PBEsol predicts that Cu1 P1 Se2 Tl2 (I-4m2) has an elastic constant C33 of 70.45 GPa, an elastic constant C44 of 29.72 GPa, a Poisson's ratio (Hill average) of 0.333, a longitudinal speed of sound in a polycrystal of 3.435 km/s, a transverse speed of sound in a polycrystal of 1.718 km/s and an elastic Debye temperature of 194.2 K. PBEsol predicts that N3 V1 W2 (R32) has an elastic constant C33 of 855.1 GPa, an elastic constant C44 of 199.9 GPa, a Drude plasma energy (mean over directions) of 6.322 eV, a Drude plasma energy (in the basal plane) of 6.089 eV, a Drude plasma energy (along c) of 6.763 eV and a resistivity times mean free path, ρλ (mean over directions) of 6.744 10⁻¹⁶ Ω m². r2SCAN predicts that BaCuP (P-6m2) has an elastic constant C33 of 118.0 GPa, an elastic constant C44 of 34.57 GPa, a Poisson's ratio (Hill average) of 0.233, a longitudinal speed of sound in a polycrystal of 4.615 km/s, a transverse speed of sound in a polycrystal of 2.724 km/s and an elastic Debye temperature of 315.0 K. r2SCAN predicts that Au3 Rh1 Ti4 (I4/mmm) has an elastic constant C33 of 269.3 GPa, an elastic constant C44 of 97.41 GPa, a Poisson's ratio (Hill average) of 0.339, a longitudinal speed of sound in a polycrystal of 4.688 km/s, a transverse speed of sound in a polycrystal of 2.314 km/s and an elastic Debye temperature of 306.8 K. HSE06 predicts that Sc3CuAl2 (P4/mmm) has an elastic constant C33 of 112.7 GPa, an elastic constant C44 of 80.90 GPa, a Poisson's ratio (Hill average) of 0.244, a longitudinal speed of sound in a polycrystal of 6.369 km/s, a transverse speed of sound in a polycrystal of 3.707 km/s and an elastic Debye temperature of 460.7 K. PBEsol gives TaWSi2C4 (P3m1) an elastic constant C33 of 474.2 GPa, an elastic constant C44 of 38.61 GPa, a Poisson's ratio (Hill average) of 0.342, a longitudinal speed of sound in a polycrystal of 6.332 km/s, a transverse speed of sound in a polycrystal of 3.102 km/s and an elastic Debye temperature of 456.3 K. PBEsol gives Ag2 B1 (P6_3/mmc) an elastic constant C33 of 191.8 GPa, an elastic constant C44 of 58.70 GPa, a Poisson's ratio (Hill average) of 0.364, a longitudinal speed of sound in a polycrystal of 4.431 km/s, a transverse speed of sound in a polycrystal of 2.050 km/s and an elastic Debye temperature of 287.4 K. PBEsol predicts that Ca1 F6 Li1 Sc1 (P3) has an elastic constant C33 of 140.3 GPa, an elastic constant C44 of 57.33 GPa, a Poisson's ratio (Hill average) of 0.299, a longitudinal speed of sound in a polycrystal of 6.431 km/s, a transverse speed of sound in a polycrystal of 3.441 km/s and an elastic Debye temperature of 522.9 K. PBEsol gives Ba4SbP (P4/mmm) an elastic constant C33 of 55.05 GPa, an elastic constant C44 of 6.83 GPa, a Drude plasma energy (mean over directions) of 2.285 eV, a Drude plasma energy (in the basal plane) of 2.269 eV, a Drude plasma energy (along c) of 2.316 eV and a resistivity times mean free path, ρλ (mean over directions) of 34.16 10⁻¹⁶ Ω m². PBEsol predicts that Mo3 Nb5 (P4/mmm) has an elastic constant C33 of 354.9 GPa, an elastic constant C44 of 48.52 GPa, a Poisson's ratio (Hill average) of 0.356, a longitudinal speed of sound in a polycrystal of 5.731 km/s, a transverse speed of sound in a polycrystal of 2.713 km/s and an elastic Debye temperature of 356.4 K. PBEsol gives Ta2 Ti1 W3 (P-3m1) an elastic constant C33 of 346.0 GPa, an elastic constant C44 of 78.90 GPa, a Drude plasma energy (mean over directions) of 6.299 eV, a Drude plasma energy (in the basal plane) of 6.567 eV, a Drude plasma energy (along c) of 5.726 eV and a resistivity times mean free path, ρλ (mean over directions) of 6.404 10⁻¹⁶ Ω m². PBEsol predicts that ordered Hf0.5Zr1.5Hg (P4mm) has an elastic constant C33 of 122.7 GPa, an elastic constant C44 of 83.95 GPa, a Poisson's ratio (Hill average) of 0.392, a longitudinal speed of sound in a polycrystal of 3.629 km/s, a transverse speed of sound in a polycrystal of 1.530 km/s and an elastic Debye temperature of 185.2 K. PBEsol gives Al4 As1 N1 P2 (P-4m2) an elastic constant C33 of 117.7 GPa, an elastic constant C44 of 58.96 GPa, a Poisson's ratio (Hill average) of 0.286, a Vickers hardness (empirical estimate) of 7.372 GPa, a longitudinal speed of sound in a polycrystal of 7.342 km/s and a transverse speed of sound in a polycrystal of 4.022 km/s. PBEsol predicts that C1 In2 O1 (R-3m) has an elastic constant C33 of 243.4 GPa, an elastic constant C44 of 30.45 GPa, a Poisson's ratio (Hill average) of 0.352, a longitudinal speed of sound in a polycrystal of 5.080 km/s, a transverse speed of sound in a polycrystal of 2.426 km/s and an elastic Debye temperature of 331.8 K. PBEsol gives Au2 Ba1 In2 (I4/mmm) an elastic constant C33 of 88.88 GPa, an elastic constant C44 of 28.03 GPa, a Poisson's ratio (Hill average) of 0.363, a longitudinal speed of sound in a polycrystal of 3.040 km/s, a transverse speed of sound in a polycrystal of 1.409 km/s and an elastic Debye temperature of 160.8 K. optPBE-vdW gives Ca2 O6 Sr1 Te1 (R-3) an elastic constant C33 of 160.1 GPa, an elastic constant C44 of 49.76 GPa, a Poisson's ratio (Hill average) of 0.275, a longitudinal speed of sound in a polycrystal of 6.191 km/s, a transverse speed of sound in a polycrystal of 3.452 km/s and an elastic Debye temperature of 466.3 K. PBEsol gives Ba2SrZn2 (P-3m1) an elastic constant C33 of 25.36 GPa, an elastic constant C44 of 11.95 GPa, a Drude plasma energy (mean over directions) of 3.121 eV, a Drude plasma energy (in the basal plane) of 3.013 eV, a Drude plasma energy (along c) of 3.327 eV and a resistivity times mean free path, ρλ (mean over directions) of 17.03 10⁻¹⁶ Ω m². PBEsol predicts that SrSc2TiO6 (P-3m1) has an elastic constant C33 of 250.8 GPa, an elastic constant C44 of 40.48 GPa, a Poisson's ratio (Hill average) of 0.377, a longitudinal speed of sound in a polycrystal of 7.019 km/s, a transverse speed of sound in a polycrystal of 3.121 km/s and an elastic Debye temperature of 447.6 K. rVV10 predicts that CuSnGe2O6 (R3) has an elastic constant C33 of 76.77 GPa, an elastic constant C44 of 18.30 GPa and a Poisson's ratio (Hill average) of 0.321. PBEsol gives Rh1 Si2 V2 (P4/mbm) an elastic constant C33 of 236.0 GPa, an elastic constant C44 of 147.2 GPa, a Poisson's ratio (Hill average) of 0.270, a longitudinal speed of sound in a polycrystal of 7.340 km/s, a transverse speed of sound in a polycrystal of 4.122 km/s and an elastic Debye temperature of 580.8 K. optPBE-vdW predicts that Fe1 Nb1 Ni1 Si2 (I-4m2) has an elastic constant C33 of 325.4 GPa, an elastic constant C44 of 79.62 GPa, a Poisson's ratio (Hill average) of 0.296, a longitudinal speed of sound in a polycrystal of 6.857 km/s, a transverse speed of sound in a polycrystal of 3.690 km/s and an elastic Debye temperature of 519.5 K. SG4 gives Fr1 Sc1 Se2 (P6_3/mmc) an elastic constant C33 of 91.81 GPa, an elastic constant C44 of 25.88 GPa, a Poisson's ratio (Hill average) of 0.251, a longitudinal speed of sound in a polycrystal of 3.495 km/s, a transverse speed of sound in a polycrystal of 2.017 km/s and an elastic Debye temperature of 217.8 K. PBEsol predicts that La2Rh4NiPtB2 (I4/mmm) has an elastic constant C33 of 310.1 GPa, an elastic constant C44 of 42.16 GPa, a Poisson's ratio (Hill average) of 0.346, a longitudinal speed of sound in a polycrystal of 4.970 km/s, a transverse speed of sound in a polycrystal of 2.409 km/s and an elastic Debye temperature of 327.0 K. PBEsol predicts that Bi1 S4 Tl3 (I4/mmm) has an elastic constant C33 of 71.39 GPa, an elastic constant C44 of 12.64 GPa, a Poisson's ratio (Hill average) of 0.356, a longitudinal speed of sound in a polycrystal of 3.089 km/s, a transverse speed of sound in a polycrystal of 1.460 km/s and an elastic Debye temperature of 168.5 K. HSE06 predicts that Mg2 Sn2 Sr1 (I4/mmm) has an elastic constant C33 of 49.00 GPa, an elastic constant C44 of 1.64 GPa, a Poisson's ratio (Hill average) of 0.441, a longitudinal speed of sound in a polycrystal of 2.933 km/s, a transverse speed of sound in a polycrystal of 0.950 km/s and an elastic Debye temperature of 104.6 K. HSE06 gives C1 N2 Ta2 Ti1 (P-3m1) an elastic constant C33 of 550.7 GPa, an elastic constant C44 of 235.7 GPa, a Poisson's ratio (Hill average) of 0.243, a longitudinal speed of sound in a polycrystal of 7.106 km/s, a transverse speed of sound in a polycrystal of 4.141 km/s and an elastic Debye temperature of 628.1 K. HSE06 gives Nb6CN2 (P312) an elastic constant C33 of 494.6 GPa, an elastic constant C44 of 153.1 GPa, a Poisson's ratio (Hill average) of 0.273, a longitudinal speed of sound in a polycrystal of 7.644 km/s, a transverse speed of sound in a polycrystal of 4.274 km/s and an elastic Debye temperature of 596.6 K. r2SCAN predicts that Ca1 In1 La2 S1 (P4/mmm) has an elastic constant C33 of 103.2 GPa, an elastic constant C44 of 19.98 GPa, a Poisson's ratio (Hill average) of 0.255, a longitudinal speed of sound in a polycrystal of 4.298 km/s, a transverse speed of sound in a polycrystal of 2.466 km/s and an elastic Debye temperature of 255.7 K. PBEsol gives Hf2Si3C5 (I-4m2) an elastic constant C33 of 312.7 GPa, an elastic constant C44 of 29.83 GPa, a Poisson's ratio (Hill average) of 0.362, a longitudinal speed of sound in a polycrystal of 6.234 km/s, a transverse speed of sound in a polycrystal of 2.898 km/s and an elastic Debye temperature of 420.6 K. PBEsol gives C3 Ta2 V3 W1 (P3m1) an elastic constant C33 of 482.4 GPa, an elastic constant C44 of 107.6 GPa, a Poisson's ratio (Hill average) of 0.274, a longitudinal speed of sound in a polycrystal of 6.247 km/s, a transverse speed of sound in a polycrystal of 3.485 km/s and an elastic Debye temperature of 505.7 K. PBEsol predicts that In1 Pt1 Zr1 (P-62m) has an elastic constant C33 of 185.4 GPa, an elastic constant C44 of 84.13 GPa, a Poisson's ratio (Hill average) of 0.314, a longitudinal speed of sound in a polycrystal of 4.600 km/s, a transverse speed of sound in a polycrystal of 2.396 km/s and an elastic Debye temperature of 298.5 K. rVV10 gives ordered Sr0.5Ca1.5P (R-3m) an elastic constant C33 of 23.85 GPa, an elastic constant C44 of 4.89 GPa, a highest zone-centre vibration of the computed cell of 280.9 cm⁻¹, an energy of mixing from Sr2P and Ca2P in the R-3m structure of 1.732 meV/atom, a Poisson's ratio (Hill average) of 0.277 and a longitudinal speed of sound in a polycrystal of 4.038 km/s.